{"formula": "PbPtWO6", "sg": "P312", "xc": "DFT-LDA", "electron effective mass [m_e]": 0.80}
{"formula": "Ca6Si2O", "sg": "Fm-3m", "xc": "r²SCAN", "electron effective mass [m_e]": 0.13}
{"formula": "MgHgZnCdTe4", "sg": "Cm", "xc": "BEEF-vdW", "electron effective mass [m_e]": 0.05}
{"formula": "CdGa4P4Se", "sg": "R3m", "xc": "GGA-PBEsol", "electron effective mass [m_e]": 0.10}
{"formula": "BeCdZn2S4", "sg": "Cm", "xc": "GGA-PBEsol", "electron effective mass [m_e]": 0.20}
{"formula": "MgAu2SiTe4", "sg": "I-42m", "xc": "r²SCAN", "remark": "doubtful: the gap is so narrow that the bands may be inverted", "electron effective mass [m_e]": 0.04}
{"formula": "Ga2AlPAs2", "sg": "P3m1", "xc": "SCAN", "electron effective mass [m_e]": 0.08}
{"formula": "RaSr2Se3", "sg": "P-3m1", "xc": "r²SCAN", "electron effective mass [m_e]": 0.42}
{"formula": "FrRbK2OBr2", "sg": "I4mm", "xc": "r²SCAN", "electron effective mass [m_e]": 0.37}
{"formula": "ordered Mg0.5Zn0.5S0.5Se0.25Te0.25", "sg": "Pm", "xc": "vdW-DF3-opt1", "electron effective mass [m_e]": 0.18}
{"formula": "Mg2SnGeAs3P", "sg": "P1", "xc": "r²SCAN", "electron effective mass [m_e]": 0.12}
{"formula": "Sr2CuO2I", "sg": "R-3m", "xc": "TASK", "electron effective mass [m_e]": 1.04}